Simulation summary

At the r2SCAN meta-GGA level, Ga substituting for Pt in Mn2PtNi5 (Pbam) (1 in 4) shows an electronic density of states near the Fermi level (within about 0.4 eV) of 0.598 states/eV per atom, a spin polarization ratio near the Fermi energy of -26.57 % and a largest local magnetic moment (spin contribution) of 3.707 Bohr magnetons.

According to r2SCAN+SOC, a neutral vacant tantalum site in titanium niobium tantalum carbide Ti<sub>2</sub>NbTa<sub>2</sub>C<sub>5</sub> (R-3m, rhombohedral) (calculated in a cell of 40 atoms) has an electronic density of states near the Fermi level (within about 0.4 eV) of 0.255 states/eV per atom.

According to HSE12s, a neutral vacant palladium site (site 3 of 3) in La<sub>2</sub>Pd<sub>4</sub>GeAs<sub>3</sub> (P-4m2, tetragonal) (calculated in a cell of 30 atoms) has an electronic density of states near the Fermi level (within about 0.4 eV) of 0.368 states/eV per atom.

According to BEEF-vdW, an aluminum-for-tin substitution (9-fold site) in lanthanum tin oxide La<sub>10</sub>Sn<sub>4</sub>O<sub>3</sub> (I4/mmm, tetragonal) (on 1 of 8 sublattice sites) has an electronic density of states near the Fermi level (within about 0.4 eV) of 0.978 states/eV per atom.

At the DFT (PBEsol) level, a neutral vacant calcium site in Ca-Pd-Au compound CaPdAu (C2/m, monoclinic) (calculated in a cell of 36 atoms) shows an electronic density of states near the Fermi level (within about 0.4 eV) of 0.370 states/eV per atom.

According to AM05, the Zr-Rh-Zn-In compound ZrRhZnIn (F-43m, cubic) has an electronic density of states near the Fermi level (within about 0.4 eV) of 0.429 states/eV per atom.

At the MS0 level, the Ca-Pt-Zn-Ga compound Ca<sub>2</sub>Pt<sub>4</sub>Zn<sub>3</sub>Ga (P-4m2, tetragonal) shows an electronic density of states near the Fermi level (within about 0.4 eV) of 0.312 states/eV per atom.

According to HSE06 hybrid DFT, a zinc-for-tin substitution in L12 Pt<sub>3</sub>Sn (x_Zn = 11.1%) has an electronic density of states near the Fermi level (within about 0.4 eV) of 0.314 states/eV per atom.

According to HSE06 hybrid DFT, the Sr-Pt-Pd compound Sr<sub>3</sub>PtPd<sub>8</sub> (C2/m, monoclinic) has an electronic density of states near the Fermi level (within about 0.4 eV) of 0.465 states/eV per atom.

At the HSE06 hybrid DFT level, a tellurium-for-selenium substitution (site 1 of 2) in La<sub>6</sub>SnP<sub>2</sub>Se<sub>3</sub> (P-1, triclinic) (on 1 of 9 sublattice sites) shows an electronic density of states near the Fermi level (within about 0.4 eV) of 0.296 states/eV per atom.

According to HSE06 hybrid DFT, the W-Rh-Co compound W<sub>2</sub>Rh<sub>3</sub>Co<sub>3</sub> (P-6m2, hexagonal) has an electronic density of states near the Fermi level (within about 0.4 eV) of 0.343 states/eV per atom, a spin polarization ratio near the Fermi energy of 1.30 % and a largest local magnetic moment (spin contribution) of 1.793 Bohr magnetons.

At the r2SCAN meta-GGA level, a scandium-for-germanium substitution in A15 Nb<sub>3</sub>Ge (on 1 of 8 sublattice sites) shows an electronic density of states near the Fermi level (within about 0.4 eV) of 0.950 states/eV per atom.

According to DFT (PBEsol), a lithium-for-aluminum substitution (next to 1 C and 3 N) in Al<sub>8</sub>C<sub>3</sub>N<sub>4</sub> (R-3m, rhombohedral) (on 1 of 24 sublattice sites) has an electronic density of states near the Fermi level (within about 0.4 eV) of 0.147 states/eV per atom.

According to SG4, Ti<sub>2</sub>W<sub>4</sub>CN<sub>5</sub> (P3m1, trigonal) has an electronic density of states near the Fermi level (within about 0.4 eV) of 0.434 states/eV per atom.

At the DFT (PBEsol) level, neutral platinum on the scandium site in Sc-Pt-Zn compound ScPtZn (Cmcm, orthorhombic) (calculated in a cell of 36 atoms) shows an electronic density of states near the Fermi level (within about 0.4 eV) of 0.500 states/eV per atom.

At the HISS level, a cadmium-for-palladium substitution in Ti-Pd-Au compound TiPdAu<sub>6</sub> (C2/m, monoclinic) (on 1 of 4 sublattice sites) shows an electronic density of states near the Fermi level (within about 0.4 eV) of 0.362 states/eV per atom.

According to N12, a sulfur-for-arsenic substitution (next to 4 Ti) in Ba<sub>2</sub>Ti<sub>2</sub>Fe<sub>2</sub>As<sub>4</sub>O (Fmmm, orthorhombic) (on 1 of 12 sublattice sites) has an electronic density of states near the Fermi level (within about 0.4 eV) of 0.688 states/eV per atom.

According to r2SCAN+rVV10, Cd substituting for Ga in CrPt9Ga2 (P4/mmm) (1 in 8) has an electronic density of states near the Fermi level (within about 0.4 eV) of 0.763 states/eV per atom, a spin polarization ratio near the Fermi energy of 27.96 %, a total magnetic moment per cell of 10.96 Bohr magnetons and a largest local magnetic moment (spin contribution) of 3.119 Bohr magnetons.

At the DFT (PBEsol) level, a neutral Ta vacancy in TaRu2Pt (P4/mmm) (32-atom cell) shows an electronic density of states near the Fermi level (within about 0.4 eV) of 0.911 states/eV per atom.

At the r2SCAN meta-GGA level, IrNi6Ag (Fmmm) shows an electronic density of states near the Fermi level (within about 0.4 eV) of 1.076 states/eV per atom, a spin polarization ratio near the Fermi energy of -62.37 % and a largest local magnetic moment (spin contribution) of 0.770 Bohr magnetons.

According to r2SCAN meta-GGA, La2YBiTe2 (C2) has an electronic density of states near the Fermi level (within about 0.4 eV) of 0.568 states/eV per atom, a G<sub>VRH</sub> of 28.69 GPa, a Hill-averaged Young's modulus of 73.77 GPa, a mixing energy relative to Y<sub>3</sub>BiTe<sub>2</sub> and La<sub>3</sub>BiTe<sub>2</sub> in the Immm structure of 10.90 meV/atom, a Poisson's ratio (Voigt–Reuss–Hill average) of 0.285 and an aggregate compressional wave velocity V<sub>P</sub> of 3.730 km/s.

At the HSE06 hybrid DFT level, neutral gold on the nickel site (next to 1 Au, 7 In and 3 Ni) in Pd-Ni-Au-In compound PdNiAuIn<sub>2</sub> (P3m1, trigonal) (calculated in a cell of 30 atoms) shows an electronic density of states near the Fermi level (within about 0.4 eV) of 0.339 states/eV per atom.

According to r2SCAN+rVV10, a chromium-for-indium substitution (site 1 of 2) in indium telluride In<sub>3</sub>Te<sub>4</sub> (R-3m, rhombohedral) (on 1 of 12 sublattice sites) has an electronic density of states near the Fermi level (within about 0.4 eV) of 0.258 states/eV per atom, a spin polarization ratio near the Fermi energy of 14.93 %, a total magnetic moment per cell of 4.101 Bohr magnetons and a largest local magnetic moment (spin contribution) of 3.724 Bohr magnetons.

At the optPBE-vdW level, a mercury-for-aluminum substitution in Rh-Al compound Rh<sub>3</sub>Al (I4/mmm, tetragonal) (on 1 of 8 sublattice sites) shows an electronic density of states near the Fermi level (within about 0.4 eV) of 0.890 states/eV per atom.